Task: estimate the transition-state theory on PBEsol with r²SCAN+rVV10's prefactor result for one Au atom adsorbed on the Cu(111) slab with an applied equibiaxial tensile strain of 3% (remark: not checked against measurements; only a scale, as the barrier is under 3 kT).
Answer: single-path hopping rate in the most favorable direction at 25 °C 6.7e+10 s⁻¹, single-path hopping rate in the most favorable direction at 100 °C 1.2e+11 s⁻¹, single-path hopping rate in the most favorable direction at 250 °C 2.3e+11 s⁻¹ and single-path hopping rate in the most favorable direction at 400 °C 3.4e+11 s⁻¹

Task: estimate the transition-state theory on r²SCAN+rVV10 result for a single Sb adatom on Os(0001) (remark: this method missed its lab check on barriers).
Answer: single-path hopping rate in the most favorable direction at 25 °C 2.3e+08 s⁻¹, single-path hopping rate in the most favorable direction at 100 °C 1.4e+09 s⁻¹, single-path hopping rate in the most favorable direction at 250 °C 1.1e+10 s⁻¹ and single-path hopping rate in the most favorable direction at 400 °C 3.5e+10 s⁻¹

Q: What does transition-state theory on PBEsol with r²SCAN+rVV10's prefactor give for a single manganese atom on the (111) face of platinum (remark: the same calculation in r2SCAN+rVV10 missed its lab check on barriers; only a scale, as the barrier is under 3 kT)?
A: The single-path hopping rate in the most favorable direction at 400 °C is 1.7e+11 s⁻¹.

Q: What does transition-state theory on RPBE give for a single Mo adatom on Ir(111) with a quarter monolayer of C (remark: not checked against measurements; the search for paths was incomplete; a lower route may have been missed; the added element's arrangement is assumed; the prefactor is assumed, and may be tenfold off)?
A: The single-path hopping rate in the most favorable direction at 25 °C is 2.6e-17 s⁻¹, the single-path hopping rate in the most favorable direction at 100 °C is 2.6e-11 s⁻¹, the single-path hopping rate in the most favorable direction at 250 °C is 0.00020 s⁻¹ and the single-path hopping rate in the most favorable direction at 400 °C is 1.4 s⁻¹.

Task: estimate the transition-state theory on RPBE with r²SCAN+rVV10's prefactor result for a single sulfur atom on the (100) face of rhodium (remark: the same calculation in r2SCAN+rVV10 missed its lab check on barriers).
Answer: single-path hopping rate in the most favorable direction at 25 °C 3.6e-05 s⁻¹, single-path hopping rate in the most favorable direction at 100 °C 0.098 s⁻¹, single-path hopping rate in the most favorable direction at 250 °C 820 s⁻¹ and single-path hopping rate in the most favorable direction at 400 °C 120000 s⁻¹

Task: estimate the transition-state theory on RPBE with rev-vdW-DF2's prefactor result for one Os atom adsorbed on bare β-Mo2N-type tetragonal W2N(001) (remark: the same calculation in r2SCAN+rVV10 missed its lab check on barriers; the adatom is metastable, as it's lower once it enters or rearranges the surface; the surface is metastable, as it has a lower form).
Answer: single-path hopping rate in the most favorable direction at 25 °C 1.8e-12 s⁻¹, single-path hopping rate in the most favorable direction at 100 °C 1.1e-07 s⁻¹, single-path hopping rate in the most favorable direction at 250 °C 0.031 s⁻¹ and single-path hopping rate in the most favorable direction at 400 °C 32 s⁻¹

Q: What does transition-state theory on RPBE with r²SCAN+rVV10's prefactor give for one Mn atom adsorbed on the Au(111) slab with an applied equibiaxial tensile strain of 1.5% (remark: not checked against measurements; only a scale, as the barrier is under 3 kT)?
A: The single-path hopping rate in the most favorable direction at 25 °C is 3.2e+11 s⁻¹, the single-path hopping rate in the most favorable direction at 100 °C is 4.9e+11 s⁻¹, the single-path hopping rate in the most favorable direction at 250 °C is 8e+11 s⁻¹ and the single-path hopping rate in the most favorable direction at 400 °C is 1e+12 s⁻¹.

Q: What does transition-state theory on r²SCAN+rVV10 with PBEsol's prefactor give for a single Pt adatom on V(110) (remark: this method missed its lab check on barriers; the slab's magnetism may be an artefact)?
A: The single-path hopping rate in the most favorable direction at 25 °C is 8800 s⁻¹, the single-path hopping rate in the most favorable direction at 100 °C is 390000 s⁻¹, the single-path hopping rate in the most favorable direction at 250 °C is 2.9e+07 s⁻¹ and the single-path hopping rate in the most favorable direction at 400 °C is 3.2e+08 s⁻¹.

Q: What does transition-state theory on RPBE with r²SCAN+rVV10's prefactor give for a single Hf adatom on bare ZrN(100) (remark: the same calculation in r2SCAN+rVV10 missed its lab check on barriers; the program warned about an electronic state)?
A: The single-path hopping rate in the most favorable direction at 25 °C is 0.0010 s⁻¹, the single-path hopping rate in the most favorable direction at 100 °C is 1.1 s⁻¹, the single-path hopping rate in the most favorable direction at 250 °C is 3400 s⁻¹ and the single-path hopping rate in the most favorable direction at 400 °C is 290000 s⁻¹.

Task: estimate the transition-state theory on PBEsol with r²SCAN+rVV10's prefactor result for one Ir adatom on monolayer WS2 stretched biaxially by 3% (remark: the same calculation in r2SCAN+rVV10 missed its lab check on barriers).
Answer: single-path hopping rate in the most favorable direction at 25 °C 9.8e-14 s⁻¹, single-path hopping rate in the most favorable direction at 100 °C 1.6e-08 s⁻¹, single-path hopping rate in the most favorable direction at 250 °C 0.015 s⁻¹ and single-path hopping rate in the most favorable direction at 400 °C 29 s⁻¹

Task: estimate the transition-state theory on RPBE result for a single Ta adatom on Pd(111) (remark: the same calculation in r2SCAN+rVV10 missed its lab check on barriers; the program warned about an electronic state; the slab's magnetism may be an artefact; the prefactor is assumed, and may be tenfold off).
Answer: single-path hopping rate in the most favorable direction at 25 °C 1.5e+11 s⁻¹

Q: What does transition-state theory on PBEsol with r²SCAN+rVV10's prefactor give for a single bismuth atom on the (0001) face of ruthenium (remark: the same calculation in r2SCAN+rVV10 missed its lab check on barriers; only a scale, as the barrier is under 3 kT)?
A: The single-path hopping rate in the most favorable direction at 250 °C is 1e+11 s⁻¹ and the single-path hopping rate in the most favorable direction at 400 °C is 1.7e+11 s⁻¹.